{"compound": "orthorhombic Fe2As", "space_group": "Amm2, No. 38", "system": "(131) surface", "method": "DFT-r2SCAN", "E_surf [J m-2]": 0.75}
{"compound": "monoclinic Cs2TiW2TeO12", "space_group": "C2/m, No. 12", "system": "(101) surface", "method": "DFT-r2SCAN", "E_surf [J m-2]": 0.71}
{"compound": "rhombohedral Na7Bi2Nb5O21", "space_group": "R3, No. 146", "system": "(10-11) surface", "method": "DFT-r2SCAN", "E_surf [J m-2]": 0.88}
{"compound": "trigonal Ga2GeSe2", "space_group": "P3m1, No. 156", "system": "(0001) surface", "method": "r²SCAN+rVV10", "E_surf [J m-2]": 0.13}
{"compound": "triclinic Ni2Pd4Cu3In3", "space_group": "P-1, No. 2", "system": "(221) surface, no spin", "method": "DFT-r2SCAN", "E_surf [J m-2]": 1.28}
{"compound": "Pt8Cu", "space_group": "I4/mmm", "system": "(211) surface", "method": "DFT-r2SCAN", "E_surf [J m-2]": 1.93}
{"compound": "PbSnP4N8", "space_group": "Cm", "system": "(010) surface", "method": "r²SCAN+rVV10", "E_surf [J m-2]": 1.65}
{"compound": "monoclinic YAl3N4", "space_group": "Cm, No. 8", "system": "(11-1) surface", "method": "r²SCAN+rVV10", "E_surf [J m-2]": 1.62}